ordered Ca₂Sn₀.₅Ge₀.₅Te₃ (C2/m, no. 12) by WC (remark: doubtful: it includes the strain energy of another functional's geometry) -> E_mix (ref. Ca₂SnTe₃ and Ca₂GeTe₃, both Immm) 0.345 meV/atom